Task: estimate the HSE06 result for a near-interface V_As plus F for Al2O3 on As-terminated GaAs(001) (interface 1 (Al2O3 on the upper As-terminated GaAs(001) face), 0.7 Å into the GaAs) (remark: one site in one model; the defect moves or rebonds away from this site; includes a wider rearrangement of the stack; its depth differs with its charge; not checked against measurements).
Answer: binding energy (positive if bound) relative to interstitial F 8.9 Å into the GaAs (Fermi level at the VBM of GaAs) 4.06 eV